Simulation summary

SnZrBr6 in C2/m, two-dimensional (2D) nanosheet, 2 layers by DFT (LDA) (remark: doubtful) => mean electron effective mass 0.59 m_e
DyTl3 in Pm-3m, Cd dopant on a Tl site, 1 in 24 by SevenNet-0 (machine-learned potential) => substitution energy -0.08 eV
NbCo2Te3 in P21/m by PBEsol+DMFT => largest lasting moment of a d shell in the paramagnet 0.976 μB, largest instantaneous moment of a d shell 1.753 μB, mass enhancement of the quasiparticles 2.012
W3MoS5Te3 in Pm, neutral S vacancy (site 1 of 5), 24-atom cell, from the pure elements by rVV10 => formation energy 3.48 eV
(11-20) IrRhCoCu surface in P3m1, 4.0 Å film by optB88-vdW => work function 4.24 eV
Mn2InTaO6 in R3, Pb substituting for In, 1 in 4 by DFT-PBEsol => net spin moment of the cell 1 μB, largest spin moment on one atom 4.140 μB
CaF2-type uranium dinitride by HISS => calculated band gap 1.79 eV
RuAsSe in P21/c, (010) surface, 9.1 Å film by HISS => ionization energy 4.88 eV
PtPdS4 in P21/c by DFT-HSE06 => calculated widest gap near the Fermi level 1.319 eV, calculated gap between filled and empty levels 1.319 eV
SnGeSiC7 in Cm by PET-MAD-S 1.6 (machine-learned potential) => transverse speed of sound in a polycrystal 5.705 km/s, elastic Debye temperature 884.0 K
Ta4Ir5 in I4/mmm, Pd dopant on an Ir site (next to 6 Ir and 6 Ta), 1 in 15 by DFT-r2SCAN => substitution energy 0.96 eV
niobium diselenide (NbSe2) in P63/mmc, Ir dopant on a Nb site (site 2 of 2), 1 in 12 by rVV10 (remark: doubtful) => substitution energy 1.91 eV